{"compound": "chalcopyrite lithium gallium diselenide(110)", "system": "6.2 Å film", "method": "vdW-DF2", "VBM depth below vacuum [eV]": 5.93}
{"compound": "dibismuth tritelluride", "space_group": "No. 166", "system": "nanosheet, 2 layers", "experiment": "Bi2Te3 (R-3m): ionisation energy 5.3 eV (photoemission threshold)", "method": "HSE06@PBE", "VBM depth below vacuum [eV]": 5.06}
{"compound": "tellurium(I) iodide", "system": "I-site Cl (2-fold site) in a sheet, 1 in 16", "method": "PBE+D3(BJ)", "VBM depth below vacuum [eV]": 5.36}
{"compound": "2H-Si0.5Ge0.5(11-20)", "system": "7.8 Å film, hydrogen-capped", "method": "r²SCAN", "VBM depth below vacuum [eV]": 4.90}
{"compound": "ordered CrCl1.5Br1.5", "system": "nanosheet", "method": "RPBE+U", "remark": "doubtful", "VBM depth below vacuum [eV]": 6.79}
{"compound": "K4BePAs(11-20)", "space_group": "No. 160", "system": "5.7 Å film", "method": "HSE06", "VBM depth below vacuum [eV]": 2.21}
{"compound": "Al4P2AsSb(11-20)", "space_group": "No. 160", "system": "10.1 Å film", "method": "HSE06", "VBM depth below vacuum [eV]": 5.39}
{"compound": "indium monochloride(001)", "space_group": "No. 63", "system": "11.2 Å film", "method": "r²SCAN", "VBM depth below vacuum [eV]": 5.21}
{"compound": "Sc2Ge2Se5", "space_group": "No. 164", "system": "nanosheet, 1 layer", "method": "LDA", "VBM depth below vacuum [eV]": 6.06}
{"compound": "SnGeSSe", "space_group": "No. 6", "system": "nanosheet, 2 layers", "method": "LDA", "remark": "doubtful", "VBM depth below vacuum [eV]": 4.81}
{"compound": "anhydrous lithium hydroxide", "space_group": "No. 129", "system": "nanosheet, 4 layers", "method": "r2SCAN+D3(BJ)", "VBM depth below vacuum [eV]": 5.22}
{"compound": "ScAlN2", "space_group": "R-3m", "system": "(10-10) surface, 5.3 Å film", "method": "PBEsol", "VBM depth below vacuum [eV]": 4.48}
{"compound": "CaGa2As2(11-20)", "space_group": "No. 166", "system": "4.0 Å film", "method": "PBE", "VBM depth below vacuum [eV]": 4.07}
{"compound": "Al2NP(11-20)", "space_group": "No. 160", "system": "5.2 Å film", "method": "PBEsol", "VBM depth below vacuum [eV]": 5.23}
{"compound": "SnSSe", "space_group": "No. 10", "system": "nanosheet, 1 layer", "method": "LDA", "VBM depth below vacuum [eV]": 6.49}
{"compound": "MgSc2GeO6(010)", "space_group": "No. 14", "system": "5.3 Å film", "method": "r²SCAN", "VBM depth below vacuum [eV]": 6.58}
{"compound": "Ag2InGaSe4(100)", "space_group": "No. 82", "system": "12.0 Å film", "method": "PBEsol", "VBM depth below vacuum [eV]": 5.70}
{"compound": "CrCS(100)", "space_group": "No. 31", "system": "4.3 Å film", "method": "PBEsol", "remark": "doubtful: the cell's symmetry or starting geometry may have kept it from a lower structure", "VBM depth below vacuum [eV]": 4.61}
{"compound": "Ge2SiC", "space_group": "P3m1", "system": "(11-20) surface, 7.0 Å film", "method": "r²SCAN", "VBM depth below vacuum [eV]": 4.67}
{"compound": "SnO", "space_group": "Pmn21", "system": "sheet, 3 layers", "experiment": "SnO (P4/nmm): ionisation energy 4.65 eV (film, p-type, measured in air, photoelectron spectroscopy in air)", "method": "HSE06@PBE", "VBM depth below vacuum [eV]": 5.66}
{"compound": "ordered Cd0.5Zn0.5S(11-20)", "space_group": "No. 160", "system": "5.9 Å film", "method": "PBEsol", "VBM depth below vacuum [eV]": 5.93}
{"compound": "ordered Zr0.75Hf0.25Se2", "system": "nanosheet", "method": "r²SCAN", "remark": "doubtful", "VBM depth below vacuum [eV]": 6.22}
{"compound": "HgP4(010)", "space_group": "No. 14", "system": "15.6 Å film", "method": "optB86b-vdW", "VBM depth below vacuum [eV]": 5.09}
{"compound": "BiTaTe4(100)", "space_group": "No. 31", "system": "7.7 Å film", "method": "HSE06", "VBM depth below vacuum [eV]": 5.16}
{"compound": "Mo3InTe3(0001)", "space_group": "No. 176", "system": "9.1 Å film", "method": "LDA", "VBM depth below vacuum [eV]": 4.81}
{"compound": "ordered Ba0.5Sr0.5F2(11-20)", "space_group": "No. 166", "system": "8.6 Å film", "method": "revPBE", "VBM depth below vacuum [eV]": 6.29}
{"compound": "ordered AlP0.6As0.4(11-20)", "space_group": "No. 160", "system": "3.9 Å film", "method": "PBE", "VBM depth below vacuum [eV]": 5.95}
{"compound": "BiSbTe3", "space_group": "R3m", "system": "sheet, 2 layers", "method": "PBE+D3", "remark": "doubtful", "VBM depth below vacuum [eV]": 4.78}
{"compound": "Pb5S3Se2", "space_group": "R-3m", "system": "(11-20) surface, 8.5 Å film", "method": "LDA", "VBM depth below vacuum [eV]": 4.81}
{"compound": "chalcopyrite silver indium disulfide(110)", "space_group": "No. 122", "system": "6.3 Å film", "method": "HSE06@PBE", "VBM depth below vacuum [eV]": 6.65}
{"compound": "ordered MoTe1.5S0.5", "space_group": "No. 8", "system": "nanosheet, 2 layers", "method": "LDA", "remark": "doubtful", "VBM depth below vacuum [eV]": 5.45}
{"compound": "HfZrO4", "system": "(010) film, about 10 Å thick (on the ordered crystal's own axes), with Se for the outermost O", "method": "HSE06@PBE", "VBM depth below vacuum [eV]": 6.97}